With DD-RSH-CAM, we obtain for Si substituting for Al (SiAl) in Al4GaSb5 (No. 44) (site 4d at 0 0.4 0.0) (remark: further charges may be stable) a (+/-) level relative to the valence band maximum of 1.44 eV and a (+/-) level's depth below the conduction band minimum of 0.21 eV.
With r2SCAN+rVV10, we obtain for ML ZrNCl contacted by Cu(110) a vacuum level shift on adding the 2D layer of 0.167 eV.
With r²SCAN, we obtain for Ge5La2Pd3 (No. 72) a spectral width of the indefinite-permittivity range of 0.00 eV.
Calculations on Fe4Si4Ti3 (No. 71) with r2SCAN + SOC yield a magnetic anisotropy constant K of 0.11 MJ/m³ and a magnetocrystalline anisotropy (MCA) of 0.025 meV per magnetic atom.
Calculations on hole carriers in 1T'-MoTe2 with r2SCAN + SOC (remark: The undoped crystal's own electrons and holes change the coefficient by 10 μV/K or more up to 10²⁰ per cm³ at 300 K, up to 10²¹ at 600 K and up to 10²¹ at 900 K, and the second set's often at heavier doping and lower temperature too. Those values, of which some even have their sign reversed, hang on the overlap, and on giving electrons and holes the same relaxation time. r2SCAN can close a real gap) yield a 900 K Seebeck coefficient when doped to 1e+18 carriers per cubic centimeter of -3 uV/K, a 900 K Seebeck coefficient when doped to 1e+19 carriers per cubic centimeter of -2 uV/K and a 900 K Seebeck coefficient when doped to 1e+20 carriers per cubic centimeter of 7 uV/K.
With r²SCAN, we obtain for recoil-free γ-ray resonance absorption by iridium-193 in IrNi2Sc5 (No. 140) a QS(Ir) of -2.38 mm/s, an iridium electric field gradient (Vzz) of -15.4 ×10²¹ V/m² and a (Vxx − Vyy)/Vzz at the Ir site of 0.00.
Calculations on AlB4V (No. 191) with r²SCAN (remark: The state that began with all its spins parallel has lost its moments, and lies 20 meV per spin above this order in r2SCAN, which is far less than parallel spins do in the model. So its spins don't follow the model, and none of these values can be relied on) yield an AFM–PM transition temperature TN of 254 K, a mean-field ordering temperature of 353 K and a highest magnon speed of 180 km/s.
Calculations on BaLiPuS3 (No. 11) with HSE06 yield a computed bandgap of 1.62 eV.
Calculations on the 193Ir Mössbauer spectrum of La2IrAl3 (R-3m) with r²SCAN yield a QS(Ir) of 0.82 mm/s, an iridium electric field gradient (Vzz) of 5.35 ×10²¹ V/m² and a (Vxx − Vyy)/Vzz at the Ir site of 0.00.
Calculations on PtSi2SrZn (No. 119) with r²SCAN yield a strontium electric field gradient (Vzz) of -0.18 ×10²¹ V/m², a platinum electric field gradient (Vzz) of -5.93 ×10²¹ V/m² and a (Vxx − Vyy)/Vzz at the Pt site of 0.00.
With r²SCAN, we obtain for AuScZn (No. 187) a distance to the convex hull of 37 meV/atom.
With r2SCAN+rVV10, we obtain for Te54S39Ge7 glass a ΔEf of 0.044 eV atom⁻¹.